Simulation summary

Calculations on a 2D form of BiSbSeTe2 (space group #160) (3 ML) with PBE+D3(BJ) yield a mean distance to the nearest neighbour of 2.977 Å, a height between the outermost atoms of 26.95 Å and a mean spacing of the layers of 9.819 Å.
With PBEsol, we obtain for the (11-20) YZnPO surface (space group #166) (7.7 Å slab) a mean distance to the nearest neighbour of 2.252 Å, a distance between the film's outermost nuclei of 6.246 Å and a shortest distance between two atoms of 2.148 Å.
With PBE, we obtain for the (110) Ni3Ga2Sb2 surface (space group #12) (10.9 Å slab) a mean distance to the nearest neighbour of 2.415 Å, a distance between the film's outermost nuclei of 9.562 Å and a shortest distance between two atoms of 2.356 Å.
Calculations on a (001) slab of Sr2MnO4 (~12 Å thick, outermost Sr replaced by Ba) with PBE yield a mean distance to the nearest neighbour of 2.130 Å, a height between the outermost atoms of 10.23 Å and a distance from a replaced site to the nearest atom of the rest of the film of 2.713 Å.
With PBE, we obtain for the (100) surface of MoCrO4 (space group Cmmm) (13.0 Å film) (remark: not the ground state) a mean distance to the nearest neighbour of 1.891 Å, a distance between the film's outermost nuclei of 12.55 Å and a shortest distance between two atoms of 1.796 Å.
With PBE, we obtain for a (001) slab of TiSi2 (~7 Å thick, outermost Si replaced by Ni) a mean distance to the nearest neighbour of 2.388 Å, a height between the outermost atoms of 5.145 Å and a distance from a replaced site to the nearest atom of the rest of the film of 2.334 Å.
With PBE, we obtain for the (100) surface of Li4AgCl5 (space group I4/mmm) (3.7 Å film) a mean distance to the nearest neighbour of 2.344 Å, a distance between the film's outermost nuclei of 2.314 Å and a shortest distance between two atoms of 2.277 Å.
Calculations on the (0001) surface of Sc2O3 (space group P-3m1) (5.6 Å film) with PBEsol yield a mean distance to the nearest neighbour of 2.114 Å, a distance between the film's outermost nuclei of 4.060 Å and a shortest distance between two atoms of 2.047 Å.